DFT results

Compound, Space group, Case, Method, Remark, Result
Ca3MgS3O, Amm2, -, DFT-PBEsol, -, vt (polycrystal) 3.689 km/s; Debye characteristic temperature from elastic data 446.3 K
NiPtFe2(10-10), R-3m, thickness t = 4.5 Å, DFT-r2SCAN, -, computed band gap 0.0 eV
Zn5Ir2La5(100), C2/m, thickness t = 17.2 Å, BLYP, doubtful: it includes the strain energy of another functional's geometry, surface energy per unit area 0.9 J m-2
Ag2In, Pnma, -, DFT-PBEsol, -, formation energy from the elements -0.1 eV atom⁻¹